## VCl₄ on clean Cu(111), coverage 1.14 × 10¹⁴ cm⁻², molecular state
rev-vdW-DF2 results
remark: the same calculation in r2SCAN+rVV10 missed its lab check
electronic adsorption energy ΔE_ads, exothermic negative: -1.63 eV

## a-InGaZnO (In:Ga:Zn = 2:2:1), Ga atom (bonded to 4 O; 2.43 Å from the defect) at interstitial H (charge -1; as a hydroxyl; nearest metals Zn at 2.3 Å, Ga at 2.4 Å, Ga at 2.4 Å, In at 2.8 Å and In at 2.9 Å)
LAK on r²SCAN geometries results
remark: such values missed their lab check; a learned potential made the glass; it may ionize in a larger cell; metals trap two of the electrons, and in HSE06 such forms are almost never as stable as charge +1
nuclear quadrupole coupling constant C_Q of ⁷¹Ga: 16.7 MHz

## 5-layer WS₂ with AbA BcB AbA BaB AbA stacking, stacking written from the bottom layer up, anion sites capitalized
rev-vdW-DF2 results
remark: not checked against measurements
valence-band maximum (VBM) vs. vacuum above the slab: -5.343 eV
E_CBM − E_vac (top side): -4.287 eV

## H-terminated Si(100)-(2×1), one H per dimer atom, etch step (*Ge)2(*SiH)SiH + HCl(g) → (*Ge)2SiHCl + *SiH2 (HCl breaking the Si-Si dimer bond; Ge in place of two of the site's Si neighbours), 1.18 nm² supercell
rev-vdW-DF2//r²SCAN+rVV10 results
remark: not checked against measurements
reactant adsorption energy before reaction (negative means binding): -0.14 eV
reaction energy with the separated reactants as the zero of energy: -0.92 eV

## gas-phase ion-pair formation e⁻ + BCl3(NMe3) → BCl2(NMe3)⁺ + Cl⁻ + e⁻
PBE0-D3(BJ)//ωB97X-D3(BJ) results
remark: not checked against measurements
thermodynamic threshold energy at 0 K: 6.56 eV

## BBr* → B* + Br* on Mo(110)
r²SCAN+rVV10//rev-vdW-DF2 results
remark: the same calculation in rev-vdW-DF2 missed its lab check
forward activation barrier from the adsorbed reactant: 0.04 eV

## the gas-phase reaction InBr3(NMe3) → InBr3 + NMe3
a collision-limit estimate on CCSD(T)//PBE0-D3(BJ) results
remark: not checked against measurements
upper bound on log10(k∞/s⁻¹) at 200 °C: 2.3
upper bound on log10(k∞/s⁻¹) at 300 °C: 5.2
upper bound on log10(k∞/s⁻¹) at 400 °C: 7.2

## gas-phase reaction SnCl3(OiPr) → SnCl3(OH) + propene
r²SCAN-D4//PBE0-D3(BJ) results
remark: not checked against measurements
HTS − H_reactants at 298 K, single step: 204.9 kJ/mol

## reaction of the silicon oxynitride model cluster Si(NHSiH₃)(OSiH₃)(OH)-NHSiH₃ with HF in water to break the Si–N bond, extra explicit waters: 3, etchant: 1 M, mechanism: associative
PBE0-D3(BJ)/SMD//B3LYP-D4 results
remark: this method missed its lab check; ωB97M-V's Si-N barriers are far below those from measured etch rates
overall free-energy barrier ΔG‡ (25 °C, largest climb from the reactants or any earlier minimum): 54.0 kJ/mol
common logarithm of the transition-state theory (TST) rate per bond per second in 1 molar etchant at 25 °C: 3.3

## hexagonal dinickel phosphide [P-62m, no. 189], r2SCAN-relaxed structure
DFT (r2SCAN) results
ρ₀λ product along a (constant mean free path approximation): 11.8 ×10⁻¹⁶ Ω m²
ρλ along the c axis at constant λ: 12.8 ×10⁻¹⁶ Ω m²
ρλ (constant λ, from direction-averaged σ): 12.1 ×10⁻¹⁶ Ω m²

## monoclinic gallium oxide [C2/m, no. 12], β-Ga2O3 structure, b < c < a, β = 104°, (100)[001] shear, other stress components relaxed
DFT (r2SCAN) results
minimum phonon frequency over q-points commensurate with a small supercell at a shear strain of 21% (excluding acoustic modes at Γ, imaginary given as negative): 2.74 THz

## cubic carbon [Fd-3m, no. 227], O_C defect, 1 × 10²⁰ cm⁻³ defects in the +1 charge state, 1 unpaired electron each, excluding scattering by free carriers
PBEsol (partly with r²SCAN force constants) + T-matrix and Boltzmann transport results
remark: the same calculation in r2SCAN missed its lab check on dopants that give free carriers; leaves out scattering by the defect's spin or reorientation; from a small supercell, whose images affect the defect strongly
⟨τph-def⁻¹⟩ at 4 THz: 0.23 ns⁻¹
⟨τph-def⁻¹⟩ at 6 THz: 1.3 ns⁻¹
⟨τph-def⁻¹⟩ at 8 THz: 5.3 ns⁻¹
⟨τph-def⁻¹⟩ at 12 THz: 62 ns⁻¹
⟨τph-def⁻¹⟩ at 16 THz: 150 ns⁻¹
⟨τph-def⁻¹⟩ at 24 THz: 92 ns⁻¹

## a-InGaZnO (In:Ga:Zn = 2:1:2), Ga atom (bonded to 5 O; 2.29 Å from the defect) at interstitial H (charge +1; as a hydroxyl; nearest metals Ga at 2.3 Å, Zn at 2.4 Å, Ga at 2.5 Å, Ga at 2.9 Å and In at 3.3 Å)
DFT (r2SCAN) results
remark: not checked against measurements; a learned potential made the glass; includes a lasting rearrangement of the glass; without the cell's charged background, about 0.2 eV higher per unit of positive charge; with the core hole its sign may differ
initial-state ΔBE(Ga 1s) vs. the Ga mean in the defect-free film: 0.20 eV
initial-state Ga 1s core-level binding energy shift relative to the same atom in the defect-free structure: -0.01 eV

## reaction Ni(Me-amd)2* + H* → Ni(Me-amd)* + HMe-amd* on Al/Ni-terminated NiAl(110), HMe-amd: N,N'-dimethylacetamidine, Me-amd: N,N'-dimethylacetamidinate
RPBE//rev-vdW-DF2 results
remark: the saddle is only one stage's, and another may be higher; DFT didn't follow the whole path
transition-state energy relative to the separately adsorbed reactants: 1.40 eV

## TiSi2 [Fddd], free-standing 2.34 nm thick (001) film, with a the shortest axis and c the longest, 11 atomic layers
RPBE on rescaled r²SCAN geometries results
remark: this method missed its lab check on elements' work functions
Φ: 3.51 eV

## silica, oxygen recoil atom, α-quartz type, PKA coordinated by 2 Si, 180-atom supercell, 0 K, recoil direction [-0.37 -0.63 1 -0.83], 23° from the direction to a bonded neighbor, impact parameter 0.6 Å with the Si atom 1.5 Å ahead
r²SCAN molecular dynamics results
maximum PKA displacement at a recoil energy of 11.9 eV: 1.23 Å
maximum PKA displacement at a recoil energy of 14.3 eV: 1.46 Å
maximum PKA displacement at a recoil energy of 17.2 eV: 1.66 Å
maximum PKA displacement at a recoil energy of 20.6 eV: 1.79 Å
maximum PKA displacement at a recoil energy of 24.8 eV: 1.70 Å
maximum PKA displacement at a recoil energy of 29.7 eV: 2.00 Å